Calculated properties

| compound | space group | system | method | remark | result |
|---|---|---|---|---|---|
| polar orthorhombic (Pca21) Hf0.5Zr0.5O2 with Ti on 6.25% of the cation sites | - | clamped to the polar phase's (001) plane at -2% biaxial strain, in its own lowest orientation, one quasi-random Hf15Zr15Ti2O64 cell | HSE06 on r2SCAN+rVV10 geometries | not checked against measurements | calculated band gap (counting any defect levels) 4.70 eV |
| α-quartz silica | No. 154 | defect pair of zirconium at the silicon position and a missing oxygen atom, charge -1, spin 1/2, about C1 symmetry, nucleus: Zr with 3 O at 1.98 to 2.01 Å, part of the defect and with the most spin | PBEsol on HSE06 geometries | not checked against measurements | ⁹¹Zr quadrupole coupling constant CQ 39.2 MHz |
| monoclinic hafnia | - | osmium at the hafnium position, total spin moment of 1 μB in the +3 charge state and 2 μB in the +2 charge state | HISS | the host also self-traps holes; such values missed their lab check | vertical absorption energy for exciting a valence band electron to the defect at charge +3 1.59 eV |
| LaRu2P2 | I4/mmm | r2SCAN structure | LAK + Boltzmann transport with a constant mean free path | the same calculation in r2SCAN missed its lab check | ordinary RH (B ∥ a, B → 0, 295 K) 1.33 ×10⁻¹⁰ m³/C; normal Hall coefficient at 295 K in a weak magnetic field parallel to c (negative for n-type conduction) -3.59 ×10⁻¹⁰ m³/C; low-field ordinary Hall constant at 295 K, averaged over field directions (positive if hole-like) -0.311 ×10⁻¹⁰ m³/C |
| gaseous MoCpMe(CO)3⁻ | - | doublet, rearranged, anion of: tricarbonyl(cyclopentadienyl)(methyl)molybdenum | ωB97X-D3(BJ) | - | shortest d(Mo–C) 1.916 angstrom |
| Rh (rhodium metal) | No. 225 | isolated 1.14 nm thick (100) slab, thickness: 6 atomic layers, adsorbate: O (ordered, top side only), coverage: 6.9 atoms/nm² | r²SCAN | not checked against measurements | E_ads per O atom (vs. ½ O₂, negative = exothermic, ZPE excluded) -1.96 eV |
| the reaction MoOI4* → MoOI3* + I* on Si-terminated Mo3Si(110) | - | - | harmonic transition-state theory on RPBE//rev-vdW-DF2 | - | log10(k1/s⁻¹), forward step, T = 200 °C 11.0; log10(k1/s⁻¹), forward step, T = 300 °C 11.2; log10(k1/s⁻¹), forward step, T = 400 °C 11.4; log10 of the site-normalized backward rate constant in s⁻¹ at unit coverages, 300 °C 4.0; log₁₀ of the surface reaction probability per collision from the gas phase at 300 °C 0.0 |
| antiparallel bilayer of WSi2N4 on MoSi2N4 in AbBcBbA BaAcAaB stacking | - | stacking written from the bottom layer up, anion sites capitalized, lattice mismatch fully accommodated by strain | optB86b-vdW | not checked against measurements | E_VBM − E_vac (top side) -5.315 eV; CBM energy referenced to the top-surface vacuum level -3.801 eV |
| free pair of neutral nitrogen and barium atoms | - | lowest state identified, atoms colliding head-on, vs. initial relative kinetic energy | scalar-relativistic LDA | not checked against measurements | classical turning point at 1 eV 1.476 angstrom; classical turning point at 3 eV 1.419 angstrom; classical turning point at 10 eV 1.297 angstrom; classical turning point at 30 eV 1.131 angstrom; classical turning point at 100 eV 0.907 angstrom; classical turning point at 300 eV 0.676 angstrom |
| B2 NiAl | Pm-3m | Ir on Ni's site | RPBE | not checked against measurements | one third of the trace of the isotropic elastic dipole tensor, Tr(P)/3 (positive if the defect expands the lattice) 3.8 eV |
| Y_Mo point defect in suspended monolayer 2H-MoSe₂ | - | - | HSE | such values missed their lab check | (−/2−) charge transition level above the VBM 1.75 eV; (−/2−) charge transition level below the CBM 0.23 eV; vacuum-referenced (-1/-2) charge transition level -3.97 eV |
| overlayer of NO on Si-terminated HfSi(210) (b < c < a setting) | - | simulation cell of 1.07 nm² in the surface plane | RPBE//rev-vdW-DF2 | not checked against measurements | ΔE_ads per adsorbate (mean, 0.9 nm^-2, negative = exothermic) -2.52 eV; ΔE_ads per adsorbate (mean, 3.7 nm^-2, negative = exothermic) -2.43 eV; ΔE_ads per adsorbate (mean, 5.6 nm^-2, negative = exothermic) -2.11 eV |
| Cl_Mo at the (114)[1-10] symmetric tilt grain boundary in C11b MoSi₂ | - | solute concentration at the boundary of 1 atom/0.81 nm² | r²SCAN | not checked against measurements; the solute relaxes over 1 Å off that site | lowest segregation energy, referenced to a substitutional site in bulk MoSi₂ (negative values favour segregation) -2.34 eV |
| fluorinated α-Al2O3(0001), with 5.1 terminal F and 5.1 bridging F per nm² | - | recoil ejection of AlF from the surface, kick along the outward normal to the group AlF as a whole, which has 2 Al-O and 1 Al-F bonds to the surface and whose Al lies 1.61 Å below the highest atom, 1.37 nm² cell at 0 K | HSE06 on r2SCAN geometries | not checked against measurements | unrelaxed removal energy of neutral AlF (all atoms fixed) 10.39 eV |
| Nb3Si2 | P4/mbm | r2SCAN structure | r2SCAN + Boltzmann transport with a constant mean free path | not checked against measurements | three-axis average of the transverse orbital MR at a field-mean free path product of 100 T nm 2.1 %; three-axis average of the transverse orbital MR at a field-mean free path product of 1000 T nm 38 %; ordinary (orbital) longitudinal magnetoresistance averaged over three axes at a field–mean-free-path product of 100 T nm 0.91 %; ordinary (orbital) longitudinal magnetoresistance averaged over three axes at a field–mean-free-path product of 1000 T nm 13 % |
| 2H-WSe2 (P63/mmc) with Nb on 12.5% of the W sites (2.0×10²¹ cm⁻³) | - | bulk layered crystal, periodic array of neutral dopants, at the undoped r2SCAN+rVV10 lattice, no spin-orbit coupling | LAK on r2SCAN+rVV10 geometries | not checked against measurements | calculated undoped host band gap 1.201 eV |
| Ni(Me-amd)2 adsorbed on Ni-terminated δ-Ni2Si(100) (axes b < a < c) precovered with 6.4 CH3 per nm² | - | 1.57 nm² cell, Me-amd: N,N'-dimethylacetamidinate | RPBE//rev-vdW-DF2 | the same calculation in rev-vdW-DF2 missed its lab check on clean surfaces; the surface itself rearranges; the layer rearranges into a higher form than its reference, and a lower one may exist | energy of adsorption (negative = exothermic) 1.51 eV; ΔE_ads relative to the clean surface (positive = weaker adsorption) 3.43 eV |
| peroxide center from intrinsic hole trapping (q = +2) in amorphous indium-gallium-zinc oxide with a metal atom ratio of 1:2:1 | - | - | DD-PBE0 | a learned potential made the glass; not checked against measurements, and a related check on crystals missed | site-to-site spread (1σ) in the +2/0 transition level for sites at the top of the valence band 0.23 eV; standard deviation of the (+2/0) charge transition level above the VBM, across sites at the top of the valence band 0.17 eV |
| [ReO₃(H₃SiO₄)(H₂O)₂]⁰(aq) | - | distorted octahedral, singlet, ligand bound by 1 O, protonated at O ×3; ligand, in any protonation state: silicate | ωB97M-V/SMD//B3LYP-D4 with no outer waters | - | WBI(Re–O_ligand) 0.55; minimum Wiberg index of the Re=O bonds 1.48; Re–O(oxo) Wiberg bond order (max.) 1.56; lowest Re–OH2 Wiberg bond index 0.20; largest Re–O(water) Wiberg bond index 0.21 |
| Sn(NMe2)4 adsorbed on Si(110), with one H on each top Si atom | - | molecularly adsorbed at 0.80 per nm² | r2SCAN+rVV10 | - | E_def(surface) 0.01 eV; deformation energy of the adsorbate 0.15 eV; E_int between the deformed adsorbate and surface -0.70 eV; Ec^nl contribution to E_ads -0.51 eV |
| free-standing Hf₀.₅Zr₀.₅O₂ slab (parent phase: polar orthorhombic Pca21, orientation: (001), cation layers: 4) | - | polar axis ∥ c, alternating Hf/Zr planes, 2 H₂O added per face per 26 Å², +/− faces from as-cut P | r2SCAN+rVV10 | not checked against measurements; the film left that phase as it relaxed, and what it became depends on the search; sensitive to the arrangement of H | vacuum level on the side the polarization points toward minus that on the opposite side 0.01 eV |
| one Fe atom on free-standing monolayer 1H-WSe2 with two Se vacancies, one in each face and as close as they can be | - | at the transition state for passing through | r2SCAN+rVV10 | - | vertical distance from the sheet midplane 0.00 angstrom; q_Bader(Fe) 0.16 e; local magnetic moment on the Fe atom from Hirshfeld partitioning 1.96 μ_B; total spin magnetic moment 0 μ_B; r_min(Fe–W) 2.21 angstrom; r_min(Fe–Se) 2.60 angstrom |
| ZrCl₄ on amorphous Si₃N₄ (4.3 NH₂ and 4.3 NH per nm²) | - | molecularly adsorbed at 0.86 per nm² | r2SCAN+rVV10 | one small patch, and a learned potential made the glass; the surface is metastable, as it has a lower form | adsorbate net charge from Bader analysis -0.21 e; ΔE_vac on adsorption 1.71 eV |
| Cu | Fm-3m | H-P pair (interstitial H and P on Cu's site), 108-site supercell, 2.39 Å apart, sharing no host neighbours, H beside 5 Cu | RPBE on rescaled r2SCAN geometries | not checked against measurements | binding energy (positive for attraction) -0.196 eV |